DFT results

CuCdGaS3 in Cm by DFT-HSE06 → CBM effective mass 0.18 m_0